DFT results

formula, symmetry, observed, theory, result
rhombohedral Ca2MnZnSb2F2, R3m, -, "r2SCAN, averaged at 300 K", mean hole effective mass m_h* 0.56 mₑ
tetragonal CdAs2 (cadmium diarsenide), I4122, "hole mass 0.094 m_e (tetragonal, single crystal, longitudinal, cyclotron resonance)", "r2SCAN+rVV10, averaged at 300 K", mean hole effective mass m_h* 0.44 mₑ
wurtzite CdS, P63mc, hole mass 0.8 m_e (wurtzite), "r2SCAN, averaged at 300 K", mean hole effective mass m_h* 1.24 mₑ
tetragonal CrTeCl, I41md, -, "r2SCAN+rVV10, averaged at 300 K", mean hole effective mass m_h* 1.34 mₑ
orthorhombic CdZnGe2O6, Pbca, -, "r2SCAN, averaged at 300 K", mean hole effective mass m_h* 3.99 mₑ
La2CBr2, R-3m, -, "a calculation of effective masses (r2SCAN on HSE06+D3's structure, without spin-orbit coupling)", mean hole effective mass m_h* 2.01 mₑ; conduction-band density of states effective mass 3.66 mₑ; electron effective mass in the lightest direction 0.48 mₑ; vertical energy gap from the conduction band edge to the next band up 2.24 eV; DOS effective mass m_d* for holes 5.47 mₑ; hole effective mass in the lightest direction 1.39 mₑ
AgFeS2, I-42d, -, "r2SCAN+rVV10, averaged at 300 K", mean hole effective mass m_h* 1.01 mₑ
trigonal AgScTe2, P3m1, -, "a calculation of effective masses (r2SCAN on HSE06+D3's structure, without spin-orbit coupling)", mean hole effective mass m_h* 0.29 mₑ; conduction-band density of states effective mass 2.05 mₑ; electron effective mass in the lightest direction 0.67 mₑ; heaviest principal electron mass 0.74 mₑ; vertical energy gap from the conduction band edge to the next band up 1.27 eV; DOS effective mass m_d* for holes 0.58 mₑ